Ru (space group P63/mmc), in shear on (0001) along [1-100], other stresses relaxed; r²SCAN; true stress in shear at 17.5% strain: 10.1 GPa
HfO2:Zr in the polar orthorhombic phase at 50% cation substitution, the dopants filling adjacent (100) cation planes in turn, stress-free Hf16Zr16O64 cell, monodomain, 1 = long axis, 3 = polarization direction with fluorite as the nonpolar reference; LDA (remark: not checked against measurements); elastic modulus C11: 419 GPa; elastic modulus C22: 406 GPa; elastic modulus C33: 387 GPa; elastic modulus C23: 137 GPa; elastic modulus C13: 133 GPa; elastic modulus C12: 171 GPa
iPrOH adsorbed on bare θ-TaN(0001), ending in Ta, coverage 1.12 per nm², reacted: split into C3H7O (on Ta) and H (on Ta), 1 O-H bond opened; vdW-DF2 (remark: the same calculation in r2SCAN+rVV10 missed its lab check; the surface is metastable, as it has a lower form; other products may be lower); reactive adsorption energy from the gas (negative if exothermic): -3.79 eV
Sc in place of one Mo atom 3.1 Å below the Si-terminated tetragonal MoSi2(112) surface; BEEF-vdW on rescaled rev-vdW-DF2 geometries (remark: the same calculation in rev-vdW-DF2 missed its lab check on pure metals); E_sub (Sc replacing Mo, solid Sc and Mo as references): 0.72 eV; segregation energy E_seg with respect to the same type of site at a depth of 5.0 Å (negative if this site is favoured): -0.75 eV
OH-terminated amorphous SiO2 (4.1 OH nm⁻²), reaction O-H* + Mo(C6H6)2 → O-Mo(C6H6)(C6H6·H)* at a full inhibitor layer of (dimethylamino)trimethylsilane (bound by SiMe3(NMe2) + H* → SiC3H9* + C2H7N; 2.8 per nm²), 1.45 nm² supercell; optB88-vdW//r²SCAN+rVV10 (remark: not checked against measurements; a spectator ligand has slipped on or left its metal; one patch of a glass that a learned potential made; the slab has a lower form); activation barrier from the adsorbed state: 3.38 eV
amorphous Si3N4 with surface densities of 4.3 NH2 and 4.3 NH per nm², reaction N-H* + Mo(NMe2)4 → N-Mo(NMe2)3* + HNMe2 (Mo(NMe2)4 = tetrakis(dimethylamido)molybdenum) at a full inhibitor layer of acetylacetone (enol) (bound by Hacac + NH2* → C5H7O2* + NH3; 3.4 per nm²), less one molecule per cell,, 1.16 nm² periodic slab, gas held at 10 Pa; transition-state theory on rev-vdW-DF2//r²SCAN+rVV10 (remark: not checked against measurements; its edge-sharing tetrahedra may be unusually reactive; one patch of a glass that a learned potential made; the slab has a lower form; with estimated vibrations); Arrhenius activation energy for reaction from the adsorbed state (250 °C): 3.88 eV; lg(k/s⁻¹) for the reaction starting from the adsorbed state, 250 °C: -24.3; log10 of the probability of reaction per gas-surface collision at 250 °C: -34.8
gas-phase dissociative ionization e⁻ + HfF3(NMe2) → HfF3 + NMe2⁺ + 2 e⁻; CCSD(T)//ωB97X-D3(BJ) (remark: not checked against measurements; a ground state's spin is unsure; the ion is taken intact, though it has a lower isomer); thermochemical threshold Eth(0 K): 13.10 eV
monoclinic InGaZnO4 (space group #10), F–N defect pair (F_O–N_O), Ga and Zn ordered in rows, charge +1, spin 1/2, on the O site with 2 Ga and 2 Zn at a mean 2.03 Å and the O site with 3 In and 1 Zn at a mean 2.12 Å, about Cs symmetry, nucleus: Zn with 4 O at 1.94 to 2.02 Å, 2.57 Å from the atom with the most spin; DD-PBE0 on HSE06 geometries (remark: the isotropic part lacks core polarization); a_iso(⁶⁷Zn): -14.6 MHz; ⁶⁷Zn dipolar hyperfine coupling T (A∥ = a_iso + 2T): 1.92 MHz
a single Al adatom at a B step (with a triangular microfacet), with Sb in every second site of its edge, of Al(111); transition-state theory on RPBE with r²SCAN+rVV10's prefactor (remark: the same calculation in r2SCAN+rVV10 missed its lab check on barriers; the added element's arrangement is assumed; only a scale, as the barrier is under 3 kT); terrace diffusion hop rate per path at 25 °C: 2.2e+11 s⁻¹; terrace diffusion hop rate per path at 100 °C: 3.9e+11 s⁻¹; terrace diffusion hop rate per path at 250 °C: 7.3e+11 s⁻¹; terrace diffusion hop rate per path at 400 °C: 1e+12 s⁻¹
diamond cubic Si (space group Fd-3m), As on Si's site next to interstitial N, charge 0, Cs symmetry; RPBE at r²SCAN's lattice; average N–Si bond length (2 bonds of the defect N, 64-site supercell, single k-point): 1.733 Å
RhCl2* dissociation to RhCl* + Cl* on O/Rh(111) with 9.9 O atoms/nm², surface cell area 1.01 nm²; RPBE//rev-vdW-DF2 (remark: the layer rearranges into a higher form than its reference, and a lower one may exist; the barrier may be too high, as the path starts above the reactants' lowest state; the search may have missed a lower arrangement of the layer; no saddle, and the path may rise further; the top lies below the separated reactants or products); maximum energy along the proposed reaction path, relative to the adsorbed reactant: 0.37 eV; peak energy of the proposed pathway relative to the adsorbed products at infinite separation: -0.01 eV
a free-standing (111) film of 5 cation layers cut from polar orthorhombic (Pca21) ZrO2, polar axis c, with 1 H2O taken up on each face per 46 Å² cell; LDA on r²SCAN+rVV10 geometries (remark: not checked against measurements); E(parent bulk) − E(monoclinic P21/c bulk): 40.1 meV per cation
amorphous In-Ga-O with In:Ga = 3:1, O atom (bonded to 2 In and 2 Ga; 2.79 Å from the defect) at an O vacancy holding one H (charge -1; as H on metal; the missing O was bonded to 3 In and 1 Ga; nearest metals Ga at 1.3 Å, In at 1.7 Å, In at 2.6 Å, In at 2.6 Å and In at 3.7 Å); LAK on r²SCAN geometries (remark: such values missed their lab check; a learned potential made the glass; metals trap two of the electrons, and in HSE06 such forms are almost never as stable as charge +1); ¹⁷O NMR quadrupolar coupling parameter C_Q: -2.12 MHz
clean (110) surface of tungsten, reaction AlMe2(OiPr) → AlC4H10O* + CH3* (AlMe2(OiPr) = isopropoxodimethylaluminium), 1.13 nm² periodic slab, gas held at 10 Pa; transition-state theory on r²SCAN+rVV10 (remark: this method missed its lab check on sticking probabilities; an unconfirmed saddle; the product can fall back, so it assumes a further step that takes 1 s; with estimated vibrations); log10 of the net rate per site in s⁻¹ at 150 °C, ignoring competing reactions: 4.4; log10 of the net rate per site in s⁻¹ at 250 °C, ignoring competing reactions: 4.3; log10 of the net rate per site in s⁻¹ at 350 °C, ignoring competing reactions: 4.0; log10 of the net rate per site in s⁻¹ at 450 °C, ignoring competing reactions: 3.6
Zr (space group P63/mmc), interstitial O, most stable site, O next to 6 Zr, O taken from H2O with release of H2; PBEsol on rescaled r²SCAN geometries (remark: the same calculation in r2SCAN missed its lab check on heats of solution); energy of solution ΔE_sol (ZPE not included): -3.13 eV; heat of solution with the ZPE correction calculated in r2SCAN: -3.36 eV
gaseous N,N'-diisopropyl-N'',N''-dimethylguanidine (Hguan), C atom (bonded to 3 H and N; one of 2 alike), isolated molecule; r²SCAN+rVV10; shortest C–H bond length: 1.09 Å; d_max(C–H): 1.10 Å; d_C-N: 1.45 Å
gas-phase DEA reaction CrOBr3 + e⁻ → CrBr3 + O⁻; r²SCAN-D4//ωB97X-D3(BJ) (remark: not checked against measurements); thermochemical threshold Eth(0 K): 3.25 eV
sphalerite-type GaN with Nd occupying 4.17% of the cation sublattice, no applied stress, one SQS realization with cell contents Ga46Nd2N48; r²SCAN+rVV10; effective coordination of Ga atoms: 4.0; average first-shell bond length of Ga: 1.950 Å; effective coordination of Nd atoms: 4.0; average first-shell bond length of Nd: 2.265 Å; effective coordination of N atoms: 3.9; average first-shell bond length of N: 1.953 Å
monoclinic HfO2 (space group P21/c), interstitial N, net spin 0 μB at charge +1 and 1 μB at charge 0, in a metastable form at charge +1; r²SCAN (remark: a lower electronic state was found; one vibration describes it poorly; from an extrapolated curve; such barriers missed their lab check, and real ones can be far lower); classical electron capture barrier at charge +1 from the configuration coordinate diagram: 0.18 eV
greenockite (CdS), C substitutional on Cd, under the most favourable growth conditions for the dopant, Δμ_C = 0 eV and Δμ_Cd = -1.57 eV relative to the elemental phases; r²SCAN+rVV10 with HSE06 band edges (remark: not checked against measurements); E_f(q = +2, EF = E_VBM): 1.97 eV; E_f(q = +1, EF = E_VBM): 2.91 eV; E_f(q = 0, EF = E_VBM): 4.91 eV; formation energy with the Fermi level at midgap: 4.02 eV
gaseous CF3Cl, name: chlorotrifluoromethane; r²SCAN-D4//ωB97X-D3(BJ) (remark: not checked against measurements); AEA (highly stretched anion): 0.58 eV; VDE of the anion (substantial bond elongation): 3.05 eV
the reaction CHCHCC* → CCHCC* + H* on Si-terminated PtSi(011) (axes b < a < c); harmonic transition-state theory on r²SCAN+rVV10//rev-vdW-DF2 (remark: the same calculation in rev-vdW-DF2 missed its lab check on barriers); log10(k1/s⁻¹), forward step, T = 200 °C: -5.8; log10(k1/s⁻¹), forward step, T = 300 °C: -2.6; log10(k1/s⁻¹), forward step, T = 400 °C: -0.3; log10 kb (s⁻¹ per site, unit coverages) at 300 °C: 3.2
cubic BAs, F substitutional on As, neutral, F relaxed off-center, defect concentration 1 × 10²⁰ cm⁻³; HSE06 (partly with r²SCAN force constants) + T-matrix and Boltzmann transport (remark: the same calculation in r2SCAN missed its lab check; from a small supercell, whose images affect the defect strongly); mean phonon relaxation rate due to defect scattering at 1.5 THz: 1.5 ns⁻¹; mean phonon relaxation rate due to defect scattering at 2 THz: 5.9 ns⁻¹; mean phonon relaxation rate due to defect scattering at 3 THz: 120 ns⁻¹; mean phonon relaxation rate due to defect scattering at 4 THz: 100 ns⁻¹; mean phonon relaxation rate due to defect scattering at 6 THz: 92 ns⁻¹; mean phonon relaxation rate due to defect scattering at 8 THz: 98 ns⁻¹
cleavage of adsorbed HN(CH3)2 into adsorbed N(CH3)2 and one H adatom on the Si-terminated (021) face of TiSi2 in the C49 structure (lattice constants ordered a < c < b); rev-vdW-DF2 (remark: this method missed its lab check); activation barrier relative to the adsorbed reactant: 0.95 eV; apparent activation barrier, referenced to the gas-phase reactant: -0.18 eV